formula; space group; case; theory; remark; result
cubic Sr6PbO8; Fm-3m; -; GGA-PBEsol; -; bulk modulus 87 GPa
monoclinic CdInGaSe2Te2; C2; under 4 GPa; r²SCAN; -; "longest distance from In to its first shell of neighbours 2.746 Å; change in volume -9.675 %"
monoclinic ZrTiSb2O; C2/m; -; r²SCAN; -; energy of formation -1.3 eV per atom
orthorhombic Pt2PdAl; Fmmm; -; vdW-DF3-opt1; doubtful: it includes the strain energy of another functional's geometry; energy of formation -0.7 eV per atom
tetragonal SrPbP; P4/nmm; -; HSE12s; -; "density of states within about 0.2 eV of the Fermi level 0.235 states/eV per atom; shear modulus (Hill average) 24.29 GPa; Young's modulus (Hill average) 60.97 GPa; elastic constant C11 70.36 GPa; elastic constant C12 43.97 GPa; elastic constant C13 14.74 GPa"
orthorhombic CaS3; Aea2; -; r²SCAN; -; hole mass (harmonic mean over directions) 0.693 m_e
MgZnSe2; P-4m2; +2.25% biaxial strain in the (001) plane, other dimensions held; r²SCAN; -; "mean distance to the nearest neighbour 2.531 Å; shortest distance from Mg to its first shell of neighbours 2.592 Å; longest distance from Mg to its first shell of neighbours 2.592 Å"
trigonal CaZn2O3; P31m; -; HSE06; -; calculated smallest direct gap 3.167 eV